Calculated properties

We ran PBEsol ΔSCF on r²SCAN+rVV10 geometries on a surface Hf atom (bonded to 3 F and 3 O, and to Cl of the adsorbate; 2.6 Å below the adsorbate-free surface's top heavy atom) beside intact adsorbed TiCl4 on non-crystalline HfO2 carrying 6.7 fluorine atoms per nm² of surface (at a coverage of 0.84/nm²) (remark: its lab check passed, but had no case like this; one small patch, and a learned potential made the glass; the surface is metastable, as it has a lower form; its calibration, in a metal, may not carry over; a bond of the surface opens; less sure for a transition metal in a compound) and found that its Hf 4f7/2 BE (vs. E_vac of the adsorbate-free surface, one-point calibration to experiment) is 21.87 eV.